Calculated properties

We ran DFT-r2SCAN on HgZr4N3 (space group R3m) and found that its rigidity modulus is 102 GPa and its modulus of elasticity is 258 GPa.
We ran r2SCAN+rVV10 on Na3Li3Sb2 (space group P3m1) and found that its rigidity modulus is 19 GPa and its modulus of elasticity is 46 GPa.
We ran DFT-r2SCAN on trigonal calcium hafnium nitride (CaHf₂N₃) (space group P-3m1) and found that its rigidity modulus is 157 GPa and its modulus of elasticity is 378 GPa.
We ran r2SCAN+U on trigonal CaMnTeO₆ (space group P312) and found that its rigidity modulus is 61 GPa and its modulus of elasticity is 156 GPa.
We ran r2SCAN+rVV10 on rhombohedral potassium yttrium cadmium sulfide (KYCd₂S₄) (space group R3m) and found that its rigidity modulus is 20 GPa and its modulus of elasticity is 54 GPa.
When Li2Ag4Ca3Mg3F18 (space group P4/mbm) is calculated with r2SCAN+rVV10, the rigidity modulus is 37 GPa and the modulus of elasticity is 98 GPa.
When monoclinic Li₂Mg(CO₃)₂·2H₂O (space group P2₁/c) is calculated with r2SCAN+rVV10, the rigidity modulus is 23 GPa and the modulus of elasticity is 58 GPa.
When rhombohedral MgCN₂ (space group R-3m) is calculated with DFT-r2SCAN, the rigidity modulus is 31 GPa and the modulus of elasticity is 85 GPa.
We ran r2SCAN+D4 on orthorhombic AsPSe₃ (space group Pnn2) and found that its rigidity modulus is 11 GPa and its modulus of elasticity is 27 GPa.
When monoclinic hafnium molybdenum cobalt silicide (HfMoCo₂Si₂) (space group P2₁/m) is calculated with r2SCAN+rVV10, the rigidity modulus is 130 GPa and the modulus of elasticity is 327 GPa.
When orthorhombic cesium zirconium oxide (Cs₂ZrO₃) (space group Cmcm) is calculated with r2SCAN+rVV10, the rigidity modulus is 11 GPa and the modulus of elasticity is 29 GPa.
When orthorhombic LuTh₂SiC (space group Cmcm) is calculated with DFT-r2SCAN, the rigidity modulus is 44 GPa and the modulus of elasticity is 112 GPa.
We ran r2SCAN+U on triclinic LiMn₂(PO₄)₂·2H₂O (space group P1) and found that its rigidity modulus is 35 GPa and its modulus of elasticity is 89 GPa.
When Zr2GeSiSbTe (space group P-4m2) is calculated with DFT-r2SCAN, the rigidity modulus is 49 GPa and the modulus of elasticity is 113 GPa.
When monoclinic BeSnAsP (space group Cc) is calculated with DFT-r2SCAN, the rigidity modulus is 51 GPa and the modulus of elasticity is 124 GPa.
When Y4O4TeF2 (space group I4/mmm) is calculated with DFT-r2SCAN, the rigidity modulus is 51 GPa and the modulus of elasticity is 132 GPa.